| formula | space group | theory | bulk modulus [GPa] |
|---|---|---|---|
| Ge11 Sn1 | P3m1 | DFT-PBEsol | 64 |
| cesium hexachlororhenate (Cs2ReCl6) | Fm-3m | SevenNet-l3i5 (machine-learned potential) | 9 |